| Crystal | Space group | Functional | Remark | Formation energy [eV per atom] |
|---|---|---|---|---|
| ZrTa2Si3 | P-3m1 | DFT-PBE | doubtful: it includes the strain energy of another functional's geometry | -0.27 |
| CaCdZn6S8 | P-42m | SevenNet-0 (machine-learned potential) | - | -0.89 |